Computed values

DFT (r2SCAN) gives Ge solute at the Σ11 (332)/[1-10] symmetrical tilt grain boundary of bcc Mo (replacing Mo at the most compressed boundary site, coverage of one solute atom per 0.93 nm²) (remark: this method missed its lab check) an E_seg relative to a substitutional site in bulk Mo (negative if bound) of 0.14 eV.